Calculated properties

At the RPBE level, O(ads) on bare Rh(111), atomic adsorption (coverage 1.01 per nm²) shows a shortest interfacial O-Rh bond, adsorbate O to substrate Rh of 2.00 angstrom.